First-principles data

We ran r²SCAN ΔSCF on r²SCAN+rVV10 geometries on a surface Ti atom (bonded to 7 Si, and to O of the adsorbate; 0.1 Å above the adsorbate-free surface's top heavy atom) beside intact adsorbed SiMe3(OMe) on bare TiSi2 (001) substrate (C54 phase) (at a coverage of 0.64/nm²) (remark: its lab check passed, but had no case like this; the thin slab distorts; the surface is metastable, as it has a lower form; its calibration, in a metal, may not carry over; at best metastable, as a reacted form is lower; a bond of the surface opens) and found that its Ti 2p3/2 binding energy (referenced to the Fermi level, calibrated to one measured line) is 454.10 eV. When a surface Ti atom (bonded to 5 O, and to O of the adsorbate; 1.5 Å below the adsorbate-free surface's top heavy atom) beside adsorbed atomic O on hydroxyl-covered anatase TiO2(001) with a terminal OH density of 4.7 × 10¹⁴ cm⁻² (at a coverage of 0.78/nm²) is calculated with PBEsol ΔSCF on r²SCAN+rVV10 geometries (remark: the real surface's full reconstruction is left out; its calibration, in a metal, may not carry over; a bond of the surface opens; less sure for a transition metal in a compound), the Ti 2p3/2 core ionization energy (relative to the vacuum level of the surface with no adsorbate, calibrated using one experimental peak) is 462.73 eV. We ran LAK ΔSCF on r²SCAN geometries on a Ti atom (bonded to 3 O at 1.85 to 2.17 Å, 3 N at 2.05 to 2.63 Å and 1 F at 2.47 Å; bonded to the added F; 0.9 Å outside the electrode's outer plane) at interstitial F (0.6 Å outside the electrode's outer plane) in a stack of (010)-oriented monoclinic HfO2 between two (001)-oriented TiN electrodes with O added at an areal density of 7.5 nm⁻² (remark: atoms' shifts narrowly missed their lab check; one small model of the interface; includes a wider rearrangement of the stack; atoms move off their sites) and found that its Ti 2p3/2 BE (vs. E_F, calibrated to one measured line) is 456.31 eV and its ΔE_B(Ti 2p) relative to the electrode-interior average without the defect is 1.29 eV. When a surface Ti atom (bonded to 5 N, and to N of the adsorbate; level with the adsorbate-free surface's top heavy atom; one of 3 alike) beside the adsorbed product of the step ZrCp(NMe2)3 → Zr(C5H5)(NMe2)2* + NMe2* on bare (100) face of TiN (at a coverage of 0.86/nm²) is calculated with r²SCAN ΔSCF on r²SCAN+rVV10 geometries (remark: its lab check passed, but had no case like this; the program warned about the relaxation's electronic state; its calibration, in a metal, may not carry over; the product may have lower forms), the Ti 2p3/2 binding energy (referenced to the Fermi level, calibrated to one measured line) is 454.84 eV. When a surface Ti atom (bonded to H and 9 Ti; 0.1 Å below the adsorbate-free surface's top heavy atom; one of 2 alike) beside reacted SiMe3Cl (split into C3H7Si (on Ti), 2 × H (on Ti) and Cl (on Ti)) on pristine titanium (0001) substrate (at a coverage of 0.84/nm²) is calculated with r²SCAN ΔSCF on r²SCAN+rVV10 geometries (remark: its lab check passed, but had no case like this; other products may be lower), the Ti 2p3/2 binding energy (referenced to the Fermi level, calibrated to one measured line) is 453.59 eV, the Ti 2p3/2 chemical shift referenced to the substrate's own Ti 2p3/2 line is -0.14 eV, the Ti 2p3/2 CLS in the initial-state approximation, relative to the substrate peak is -0.01 eV and the Ti 2p3/2 final-state shift vs. the substrate line is -0.13 eV. When a Ti atom (in Cl2Ti; bonded to 2 Cl, and to 4 Co of the surface) of the adsorbed product of the step TiCl3* → TiCl2* + Cl* (earlier: TiCl4 dissociates at its bond to Cl) on pristine cobalt (0001) substrate (at a coverage of 1.19/nm²) is calculated with RPBE ΔSCF on r²SCAN+rVV10 geometries (remark: its lab check passed, but had no case like this; its calibration, in a metal, may not carry over; the product may have lower forms; about the mean of a spin-split line; less sure for a transition metal in a compound), the Ti 2p3/2 binding energy (referenced to the Fermi level, calibrated to one measured line) is 454.20 eV. When a Ti atom (bonded to 5 N at 1.94 to 2.14 Å and 1 O at 2.17 Å; bonded to the added O; 2.2 Å into the electrode from the electrode's other outer plane) at O on N's site (4.3 Å into the electrode from the electrode's outer plane) in a stack of TiN(001)/a-Al2O3/TiN(001) MIM structure with 5.2 added oxygen atoms per nm² is calculated with r²SCAN ΔSCF (remark: atoms' shifts narrowly missed their lab check; one small model of the interface; the stack has a lower, rebuilt form), the Ti 2p3/2 BE (vs. E_F, calibrated to one measured line) is 455.32 eV and the ΔE_B(Ti 2p) relative to the electrode-interior average without the defect is 0.29 eV. When a Ti atom (in C6H18N3Ti; bonded to 3 N, and to O of the surface) of the adsorbed product of the step O-H* + Ti(NMe2)4 → O-Ti(NMe2)3* + HNMe2 on (2×1)-reconstructed Ge(100) surface with one Ge–OH and one Ge–H per dimer, all Ge–OH on the same side of the row (at a coverage of 0.78/nm²) is calculated with HSE06 ΔSCF on r²SCAN+rVV10 geometries (remark: its lab check passed, but had no case like this; its calibration, in a metal, may not carry over; the product may have lower forms; less sure, as electrons probably drifted into a level that the hole pulls down; less sure for a transition metal in a compound), the Ti 2p3/2 core ionization energy (relative to the vacuum level of the surface with no adsorbate, calibrated using one experimental peak) is 460.39 eV.